Calculated properties

compound & symmetry & system & experiment & theory & remark & calculated electronic band gap [eV] \\
\hline
BTe2O4F3 & Pc & - & - & HSE06+D3 & - & 5.0 \\
VSc$_2$C$_2$ & P$\bar{3}$m1 & without spin polarization & - & r2SCAN meta-GGA & - & 0.0 \\
AuSnO3 & Cmmm & - & - & HSE06 hybrid DFT & - & 0.0 \\
arsenopyrite-type RhP2 & P21/c & - & optical gap = 1.0 eV (300 K, direct, approximate) & HSE06 hybrid DFT & - & 0.9 \\
NbSc$_3$Ag$_6$NdKO$_{12}$ & P312 & - & - & r2SCAN meta-GGA & 4f levels left out & 2.1 \\
Ni$_6$Co$_2$VSi$_2$ & Immm & - & - & r2SCAN meta-GGA & - & 0.0 \\
NiCo$_3$Fe$_4$Si$_{16}$ & P4/mmm & - & - & r2SCAN meta-GGA & - & 0.0 \\
Ni$_3$NbSe$_5$ & P$\bar{3}$ & - & - & r²SCAN+rVV10 & - & 0.0 \\
VPd$_6$Se$_2$S$_6$ & R3 & - & - & r2SCAN meta-GGA & - & 0.2 \\
RhPt$_3$O$_5$ & P4$_2$/m & - & - & r2SCAN meta-GGA & - & 0.0 \\
cotunnite HfO2 & Pnma & - & HfO2 (phase not stated): band gap = 5.65 eV (indirect) & r²SCAN+rVV10 & - & 3.9 \\
NbZrN$_3$ & R3c & - & - & HSE06 hybrid DFT & - & 2.4 \\
Cu$_3$PdP$_4$O$_{14}$ & P$\bar{1}$ & - & - & HSE06 hybrid DFT & - & 3.0 \\
MoCo$_3$TeO$_8$ & P2$_1$2$_1$2 & - & - & r²SCAN+U+rVV10 & - & 1.6 \\
ordered Cs$_{0.5}$Li$_{0.5}$Ge & Fd$\bar{3}$m & - & - & r2SCAN meta-GGA & - & 0.7 \\
BiAcOF$_4$ & P3m1 & - & - & HSE06 hybrid DFT & - & 6.5 \\
Ti$_3$ScN$_5$ & Cm & - & - & r²SCAN+rVV10 & - & 0.7 \\
CsFeMoO5 & P21 & - & - & HSE06 hybrid DFT & - & 4.2 \\
Bi$_4$Ni$_3$Th$_3$ & I$\bar{4}$3d & - & - & HSEsol & - & 1.0 \\
GaSc$_2$P & Cmcm & - & - & HSE06 hybrid DFT & - & 0.0 \\
AlOsFe$_2$ & F$\bar{4}$3m & - & - & r2SCAN meta-GGA & - & 0.0 \\
Au$_4$Cu$_2$O$_3$ & P4$_2$/nnm & - & - & r2SCAN meta-GGA & - & 0.4 \\
MnRbAs & P4/nmm & - & - & HSE06 hybrid DFT & - & 1.7 \\
Ba5SrAuScHf2Ti2O18 & I-4m2 & - & - & HSE06 hybrid DFT & - & 2.5 \\